First-principles data

Formula; Symmetry; Theory; Result
silver orthovanadate; Pnma, No. 62; hybrid DFT (HSE06); "calculated E_g (direct) 2.35 eV; volumetric mass density 5.76 g/cm3; decomposition energy (negative if stable) 17 meV per atom"
BaZrSe2S; Pnma; r2SCAN+rVV10; calculated E_g (direct) 0.70 eV